ωB97M-V//ωB97X-D3(BJ) predicts that the gas-phase dissociation (SiMe2OMe)2O → CH3OSi(CH3)2OSi(CH3)2OCH2 + H (parent molecule: 1,3-dimethoxytetramethyldisiloxane) (remark: not checked against measurements) has a bond dissociation energy at 0 K of 4.05 eV.
B2GP-PLYP-D3(BJ)//ωB97X-D3(BJ) gives the gas-phase bond fission of AlH(SiH3) yielding Al(SiH3) + H (remark: not checked against measurements) a bond dissociation energy at 0 K of 2.13 eV.